RbMgAgTe₂, (100)-oriented slab, about 9 Å thick, with Se for the outermost Te by PBEsol+D3 → ionization potential 4.07 eV
Ti₂N₂O (Cmc2₁), (0 1 0) facet, 9.0 Å film by DFT (r2SCAN) → ionization potential 4.94 eV
SiSTe (P21/c), sheet, 1 layer by DFT (LDA) → ionization potential 5.88 eV
potassium manganese fluoride, (100)-oriented slab, about 9 Å thick, with Br for the outermost F by hybrid DFT (HSE06) → ionization potential 7.17 eV
ordered PbSe₀.₈Te₀.₂ (I4/mmm), (1 0 0) facet, 8.7 Å film by hybrid DFT (HSE06) → ionization potential 4.89 eV
MgCd4Te5 (R3m), (11-20) surface, 4.6 Å film by hybrid DFT (HSE06) → ionization potential 5.98 eV
ordered GaSe₀.₅S₀.₅ (R3m), two-dimensional structure, 1 layer by HSE06@PBE (remark: doubtful) → ionization potential 6.37 eV
tribarium tungstate (C2/m), (0 1 0) facet, 12.1 Å film by hybrid DFT (HSE06) → ionization potential 5.53 eV
Bi₂InS₄Cl (C2/m), (0 1 0) facet, 5.8 Å film by DFT (PBEsol) → ionization potential 5.54 eV
Fr₂AgAuCl₆ (I4/mmm), (1 0 0) facet, 7.2 Å film by DFT (r2SCAN) → ionization potential 6.51 eV
FrZnBi (P-6m2), (11-20) facet, 4.7 Å film by DFT (PBEsol) → ionization potential 3.25 eV
CuCdAlTe₃ (Cm), (0 1 0) facet, 8.7 Å film by SOGGA → ionization potential 4.90 eV
β-CsBiS₂, (0 0 1) facet, 3.6 Å film by DFT (r2SCAN) → ionization potential 4.53 eV
magnesium tin nitride (I-42d), (1 1 0) facet, 5.1 Å film by DFT (PBEsol) → ionization potential 4.90 eV
hafnium diselenide, Te-on-Se substitution (Te_Se) in a sheet, 1 in 32 by r2SCAN+D3(BJ) → ionization potential 5.84 eV
B₄CO₄ (I-4), (1 1 0) facet, 8.1 Å film by DFT (PBEsol) → ionization potential 6.94 eV
SrAg2Te2 (C2/c), (001) surface, 10.1 Å film by DFT (LDA) → ionization potential 4.81 eV
ordered Sn₀.₂Ge₀.₈Te (Cm), (0 1 0) facet, 4.2 Å film by HSE06@PBE → ionization potential 4.47 eV
ordered Sn₀.₄Ge₀.₂Si₀.₄ (C2/m), (0 0 1) facet, 11.5 Å film, hydrogen-capped by DFT (LDA) → ionization potential 4.37 eV
Y₂NiF₈ (C2/m), (1 1 0) facet, 16.5 Å film by DFT (PBEsol) → ionization potential 5.12 eV
In₈Te₂Se₃S₃, neutral missing Te atom (v_Te) (site 2 of 2) in a sheet, 32-atom cell by hybrid DFT (HSE06) (remark: doubtful) → ionization potential 5.78 eV
CsTlCu₂Cl₄ (I222), (1 0 0) facet, 18.4 Å film by DFT (PBEsol) → ionization potential 5.40 eV
Pb₂HgO₂Cl₂ (C2/m), (0 1 0) facet, 5.8 Å film by hybrid DFT (HSE06) → ionization potential 6.44 eV
HgTeSe2, Sb substituting for Se in a sheet, 1 in 24 by HSE12 (remark: doubtful) → ionization potential 6.07 eV
Sn₅HgSe₆ (C2/m), (0 1 0) facet, 12.5 Å film by DFT (LDA) → ionization potential 4.60 eV
Mg₂CdZnS₄ (Cm), (0 1 0) facet, 6.0 Å film by hybrid DFT (HSE06) → ionization potential 6.84 eV
magnesium cyanamide (R-3m), (11-20) facet, 8.2 Å film by MGGAC → ionization potential 5.69 eV
germanium phosphide (R-3m), two-dimensional structure, 4 layers by DFT (r2SCAN) → ionization potential 5.00 eV
Al₂SiSe (I-42d), (1 1 0) facet, 4.0 Å film by DFT (r2SCAN) → ionization potential 5.43 eV
Ca₄AuAgN₂ (Amm2), (0 1 0) facet, 7.0 Å film by r2SCAN+D3(BJ)-ATM → ionization potential 3.23 eV
Sr₄HgPb₂ (R-3m), (11-20) facet, 8.5 Å film by DFT (PBEsol) → ionization potential 3.10 eV
HfTi2SiC4 (P3m1), (11-20) surface, 8.4 Å film by r2SCAN+rVV10 → ionization potential 3.97 eV